First-principles data

Calculations on an O atom (bonded to 2 In and 2 Zn; to 3 In and 1 Zn without the defect; 2.37 Å from the defect) at an O vacancy holding one H (charge +1; as H on metal; the missing O was bonded to 1 In and 3 Zn; nearest metals Zn at 1.9 Å, Zn at 2.0 Å, Zn at 2.1 Å, Zn at 2.7 Å and In at 3.0 Å) in indium zinc oxide (amorphous, 1 In per 1 Zn) with r²SCAN (remark: not checked against measurements; a learned potential made the glass; includes a lasting rearrangement of the glass; without the cell's charged background, about 0.2 eV higher per unit of positive charge; with the core hole its sign may differ) yield an initial-state O 1s core-level binding energy shift relative to the O average in the defect-free film of -0.41 eV and an initial-state chemical shift of the O 1s XPS binding energy from the same atom's defect-free value of -0.11 eV.